Computed values

* Cd2OTe (space group No. 122): HSE06 with spin–orbit coupling undoped Seebeck coefficient (300 K) -568 μV/K, undoped Seebeck coefficient (600 K) -265 μV/K, undoped Seebeck coefficient (900 K) -180 μV/K
* ZnCdO2 (space group No. 31): HSE06 with spin–orbit coupling undoped Seebeck coefficient (900 K) -617 μV/K
* Tc2P3 (space group No. 12): r2SCAN with spin–orbit coupling (remark: The undoped crystal's own electrons and holes change the coefficient by 10 μV/K or more up to 10²¹ per cm³ at 300 K, up to 10²¹ at 600 K and up to 10²¹ at 900 K, and the second set's often at heavier doping and lower temperature too. Those values hang on the overlap, and on giving electrons and holes the same relaxation time. r2SCAN can close a real gap. HSE06 gives these bands no gap) undoped Seebeck coefficient (300 K) 7 μV/K, undoped Seebeck coefficient (600 K) 8 μV/K, undoped Seebeck coefficient (900 K) 6 μV/K
* Sr2CaP4 (space group Fdd2): r2SCAN with spin–orbit coupling (remark: The undoped crystal's own electrons and holes change the coefficient by 10 μV/K or more up to 10¹⁸ per cm³ at 900 K, and the second set's often at heavier doping and lower temperature too. Those values hang on the gap, and on giving electrons and holes the same relaxation time. r2SCAN usually makes a gap too narrow. HSE06 gives these bands a gap of 1.50 eV) undoped Seebeck coefficient (a, 600 K) 212 μV/K, undoped Seebeck coefficient (a, 900 K) 174 μV/K, undoped Seebeck coefficient (b, 600 K) -690 μV/K, undoped Seebeck coefficient (b, 900 K) -512 μV/K, undoped Seebeck coefficient (c, 600 K) -537 μV/K, undoped Seebeck coefficient (c, 900 K) -385 μV/K